First-principles data

formula & symmetry & case & functional & theoretical VBM–CBM gap [eV] \\
\hline
GeSY & P4/nmm & (101) face, 10.3 Å slab & HISS+SOC & 0.0 \\